| compound | symmetry | system | theory | surface formation energy [J m-2] |
|---|---|---|---|---|
| rhombohedral CrMo7 | R-3m, no. 166 | (12-32) slab | DFT-r2SCAN | 3.05 |
| orthorhombic MoNbB | Cmcm, no. 63 | (170) slab | DFT-PBEsol | 3.44 |
| Sc3GaN2 | P63/mmc | (0001) surface | r²SCAN+rVV10 | 2.20 |
| Ti5Si3 | P63/mcm | (0001) surface, another cut | DFT-r2SCAN | 2.20 |